First-principles data

At the HSEsol level, the (0 1 0) surface of PbBrI (space group Pnma) (slab thickness = 11.2 Å) (remark: doubtful: it includes the strain energy of another functional's geometry) shows a γ_surf of 0.2 J/m^2.

According to mBEEF, the (1 1 0) surface of HfTiMoNi (space group F-43m) (slab thickness = 4.4 Å) (remark: doubtful: it includes the strain energy of another functional's geometry) has a γ_surf of 2.0 J/m^2.